Simulation summary

the Bi(0001)–monolayer SnS2 interface was studied in r2SCAN+rVV10 with HSE06 band edges (remark: this method failed a lab check: a barrier's change between two contacts, against spectra), where its n-type SBH equals 0.193 eV and its p-type SBH equals 2.271 eV.
Within r2SCAN+rVV10 with HSE06 band edges, a Pd(111)/YTaO4(010) stack is found to have an n-type SBH of 1.82 eV.